Within HSE06 ΔSCF on r2SCAN+rVV10 geometries, a C atom (in a molecule with no bond to the surface; bonded to 3 H and C) of intact adsorbed BuPO3H2 on OH-terminated amorphous SiO2 (4.1 OH nm⁻²) (coverage 0.69 × 10¹⁴ cm⁻²) (remark: not checked against measurements; one small patch, and a learned potential made the glass; the surface is metastable, as it has a lower form) is found to have a core-level C 1s binding-energy shift (relative to C bonded to 3 H and C in gaseous BuPO3H2) of -0.86 eV.
Within HSE06 ΔSCF on r2SCAN+rVV10 geometries, a C atom (bonded to 2 O and C) of intact adsorbed acetic acid on fluorinated monoclinic HfO2(-111), with 18.3 F per nm² (coverage 0.76 per nm²) (remark: not checked against measurements; the surface is metastable, as it has a lower form; a bond of the surface opens; less sure, as electrons probably drifted into a level that the hole pulls down) is found to have a core-level C 1s binding-energy shift (relative to C bonded to 2 O and C in gaseous AcOH) of 1.21 eV.
Within PBEsol ΔSCF on r2SCAN+rVV10 geometries, a C atom (bonded to H, 2 C and Ru, and to Ru of the surface; one of 2 alike) of intact adsorbed RuCp2 on clean Ru(0001) (coverage 0.99 × 10¹⁴ cm⁻²) (remark: not checked against measurements; partly dissociated, with a bond stretched by over 18%; at best metastable, as a reacted form is lower) is found to have a core-level C 1s binding-energy shift (relative to C bonded to H, 2 C and Ru in gaseous RuCp2, after adding the adsorbate-free surface's work function) of -0.33 eV.
Within r2SCAN ΔSCF on r2SCAN+rVV10 geometries, a C atom (in C13H17HfO; bonded to 3 H and C; 3.8 Å above the adsorbate-free surface's top heavy atom) of the adsorbed product of the step Si-H* + Hf(MeCp)2Me(OMe) → Si-Hf(MeCp)2(OMe)* + CH4 on H–Si(100)(2×1) with one Si–H bond per dimer atom (coverage 0.85 × 10¹⁴ cm⁻²) (remark: not checked against measurements; the product may have lower forms) is found to have a core-level C 1s binding-energy shift (relative to C bonded to 3 H and C in gaseous Hf(MeCp)2Me(OMe)) of -0.30 eV, an initial-state part of the C 1s shift (relative to C bonded to 3 H and C in gaseous Hf(MeCp)2Me(OMe)) of 0.86 eV and a final-state (screening) part of the C 1s shift (relative to C bonded to 3 H and C in gaseous Hf(MeCp)2Me(OMe)) of -1.16 eV.
A C atom (in C7H9Ru; bonded to 2 H and 2 C) of the adsorbed product of the step O-H* + Ru(EtCp)2 → O-Ru(EtCp)* + EtCpH on hydroxylated α-Al2O3(0001) surface with 15.3 bridging OH groups per nm² (coverage 0.73 × 10¹⁴ cm⁻²) was studied in HSE06 ΔSCF on r2SCAN+rVV10 geometries (remark: not checked against measurements; the product may have lower forms), where its core-level C 1s binding-energy shift (relative to C bonded to 2 H and 2 C in gaseous Ru(EtCp)2) equals -0.96 eV.
Within PBEsol ΔSCF on r2SCAN+rVV10 geometries, a C atom (bonded to 3 H and Si; one of 2 alike) of intact adsorbed SiMe2(NMe2)2 on O(2×1)/Mo(110) with threefold-hollow adsorption at θ_O = 0.5 (coverage 0.89 × 10¹⁴ cm⁻²) (remark: not checked against measurements; the hole is probably overscreened in this small cell) is found to have a core-level C 1s binding-energy shift (relative to C bonded to 3 H and Si in gaseous SiMe2(NMe2)2, after adding the adsorbate-free surface's work function) of -0.47 eV.
Within RPBE ΔSCF on r2SCAN+rVV10 geometries, a C atom (in C2H5; bonded to 2 H and C, and to Ir of the surface; one of 2 alike) of the adsorbed product of the step ZnEt* → Zn* + Et* (earlier: ZnEt2 dissociates at its bond to Et) on clean Ir(111) (coverage 0.98 × 10¹⁴ cm⁻²) (remark: not checked against measurements; the product may have lower forms) is found to have a core-level C 1s binding-energy shift (relative to C bonded to 3 H and C in gaseous ZnEt2, after adding the adsorbate-free surface's work function) of -1.93 eV.